Simulation summary

monoclinic HfO2(001) on amorphous SiO2, O atom (bonded to 1 Si at 1.61 Å and 2 Hf at 2.26 to 2.29 Å; 4.7 Å from the defect's centre; 0.2 Å into the monoclinic HfO2 from the interface) at an O vacancy with 2 La in place of 2 Hf beside it (charge 0; 0.9 Å into the monoclinic HfO2 from the interface) in a stack by r2SCAN ΔSCF on HSE06 geometries (remark: atoms' shifts narrowly missed their lab check; one small model of the interface; includes a wider rearrangement of the stack) → O 1s binding energy shift with respect to the same atom without the defect 0.13 eV